First-principles data

Within r2SCAN+rVV10 shifted to the HSE06 gap, RbMgAsI6 (P312) is found to have a refractive index at long wavelengths of 2.25, an electronic permittivity of 5.08, a refractive index at 589 nm of 2.46, a birefringence at long wavelengths of 0.073, a birefringence at 589 nm of 0.120 and a Abbe number of 6.9.
Within r2SCAN+rVV10 shifted to the HSE06 gap, Br6K2SnTl2 (No. 12) is found to have a refractive index at long wavelengths of 2.01, an electronic permittivity of 4.05, a refractive index at 589 nm of 2.12, a birefringence at long wavelengths of 0.080, a birefringence at 589 nm of 0.127 and a Abbe number of 11.
GeRbSe4Sm (No. 19) was studied in r2SCAN+rVV10 shifted to the HSE06 gap, where its refractive index at long wavelengths equals 2.38, its electronic permittivity equals 5.66, its refractive index at 589 nm equals 2.55, its birefringence at long wavelengths equals 0.122, its birefringence at 589 nm equals 0.174 and its onset of direct absorption at 1 per μm equals 2.72 eV.
Within r2SCAN+rVV10 shifted to the HSE06 gap, Br5Cs4Rb (No. 139) is found to have a refractive index at long wavelengths of 1.62, an electronic permittivity of 2.61, a refractive index at 589 nm of 1.64, a birefringence at long wavelengths of 0.000, a birefringence at 589 nm of 0.000 and a Abbe number of 38.
CaGaO5Sb (No. 15) was studied in r2SCAN shifted to the HSE06 gap, where its refractive index at long wavelengths equals 1.81, its electronic permittivity equals 3.29, its refractive index at 589 nm equals 1.84, its birefringence at long wavelengths equals 0.031, its birefringence at 589 nm equals 0.031 and its Abbe number equals 43.
Within r2SCAN+rVV10 shifted to the HSE06 gap, CuPRbS4 (No. 140) is found to have a refractive index at long wavelengths of 2.18, an electronic permittivity of 4.77, a refractive index at 589 nm of 1.74, a birefringence at long wavelengths of 0.434, a birefringence at 589 nm of 0.541 and an onset of direct absorption at 1 per μm of 1.97 eV.
Ge3As2P (C2/m) was studied in r2SCAN+rVV10 shifted to the HSE06 gap, where its refractive index at long wavelengths equals 3.51, its electronic permittivity equals 12.3, its refractive index at 589 nm equals 4.07, its birefringence at long wavelengths equals 0.017, its birefringence at 589 nm equals 0.474 and its onset of direct absorption at 1 per μm equals 1.39 eV.
Ag2Cl6CsY (No. 146) was studied in r2SCAN+rVV10 shifted to the HSE06 gap, where its refractive index at long wavelengths equals 1.81, its electronic permittivity equals 3.29, its refractive index at 589 nm equals 1.85, its birefringence at long wavelengths equals 0.010, its birefringence at 589 nm equals 0.012 and its Abbe number equals 33.
P2S8Sr3 (No. 164) was studied in r2SCAN shifted to the HSE06 gap, where its refractive index at long wavelengths equals 2.22, its electronic permittivity equals 4.92, its refractive index at 589 nm equals 2.31, its birefringence at long wavelengths equals 0.042, its birefringence at 589 nm equals 0.041 and its onset of direct absorption at 1 per μm equals 3.63 eV.
F6MnSn2 (No. 164) was studied in r2SCAN+U+rVV10 shifted to the HSE06 gap, where its refractive index at long wavelengths equals 1.79, its electronic permittivity equals 3.21, its refractive index at 589 nm equals 1.84, its birefringence at long wavelengths equals 0.109, its birefringence at 589 nm equals 0.130 and its Abbe number equals 24.
BaCu2P2S6 (No. 2) was studied in r2SCAN shifted to the HSE06 gap, where its refractive index at long wavelengths equals 2.35, its electronic permittivity equals 5.51, its refractive index at 589 nm equals 2.48, its birefringence at long wavelengths equals 0.243, its birefringence at 589 nm equals 0.285 and its Abbe number equals 13.
Within r2SCAN shifted to the HSE06 gap, LaY5N6 (C2/m) is found to have a refractive index at long wavelengths of 2.93, an electronic permittivity of 8.56, a refractive index at 589 nm of 2.95, a birefringence at long wavelengths of 0.017, a birefringence at 589 nm of 0.077 and an onset of direct absorption at 1 per μm of 1.29 eV.
Within r2SCAN shifted to the HSE06 gap, La2AgPdO6 (P-1) is found to have a refractive index at long wavelengths of 2.86, an electronic permittivity of 8.18, a refractive index at 589 nm of 3.34, a birefringence at long wavelengths of 0.324, a birefringence at 589 nm of 1.016 and an onset of direct absorption at 1 per μm of 1.40 eV.
Within r2SCAN shifted to the HSE06 gap, LaN2NpTe (No. 63) is found to have a refractive index at long wavelengths of 3.34, an electronic permittivity of 11.1, a refractive index at 589 nm of 3.35, a birefringence at long wavelengths of 0.480, a birefringence at 589 nm of 0.379 and an onset of direct absorption at 1 per μm of 1.20 eV.
Ac2S6Tl2U (No. 12) was studied in r2SCAN+rVV10 shifted to the HSE06 gap, where its refractive index at long wavelengths equals 2.24, its electronic permittivity equals 5.01, its refractive index at 589 nm equals 2.33, its birefringence at long wavelengths equals 0.075, its birefringence at 589 nm equals 0.090 and its onset of direct absorption at 1 per μm equals 2.76 eV.
Within r2SCAN shifted to the HSE06 gap, CsO6TaU (No. 74) is found to have a refractive index at long wavelengths of 2.01, an electronic permittivity of 4.03, a refractive index at 589 nm of 2.07, a birefringence at long wavelengths of 0.022, a birefringence at 589 nm of 0.026 and a Abbe number of 23.